Computed values

C6FI2N3O6 (space group C2), at 1 GPa; rVV10 (remark: doubtful); effective mass of electrons: 4.16 m_e
alpha-Li3N, under biaxial strain of +2.4% in the (0001) plane; DFT-PBEsol; effective mass of electrons: 0.30 m_e
H8TiN2F6 (space group P-3m1, No. 164); HSE06+D3 (remark: doubtful); effective mass of electrons: 9.13 m_e
C18H12 (space group C2/c); DFT (LDA); effective mass of electrons: 1.10 m_e
LiZn2ScO4 (space group I-42m, No. 121); DFT-PBEsol; effective mass of electrons: 0.40 m_e
alpha-CF4 (space group C2/c), at 1 GPa; HSE06+D3; effective mass of electrons: 0.65 m_e
BaRa2Ga3Si3H3 (space group R3); DFT-PBEsol; effective mass of electrons: 0.24 m_e
MgCd3Se3Te (space group Amm2, No. 38), same cell size and shape as MgZn3Se3Te; BLYP (remark: doubtful: a control may not isolate what it is meant to, or may not be quite as described); effective mass of electrons: 0.11 m_e
Pb3O4 (space group Pbam, No. 55), uniaxially strained by +1% along [100], zero transverse strain; DFT-r2SCAN; effective mass of electrons: 0.54 m_e
PdSiS (space group Pca21, No. 29); DFT-PBEsol; effective mass of electrons: 0.19 m_e
Al2ZrO5 (space group Cmcm, No. 63); DFT-HSE06; effective mass of electrons: 1.28 m_e
Sr3RhC3P2N (space group Pm); DFT-r2SCAN (remark: doubtful: the gap is so narrow that the bands may be inverted); effective mass of electrons: 2.29 m_e